r²SCAN run on amorphous InGaZnO4 (cooled at 270 K/ps), In atom (neighbours O at 2.08, 2.11, 2.13, 2.16 and 2.18 Å; nearest metal Zn at 3.06 Å), defect-free, quenched sample 4 (remark: not checked against measurements; a learned potential made the glass) finished: In 1s binding energy shift in the initial-state approximation, relative to the In mean in the pristine film = 0.15 eV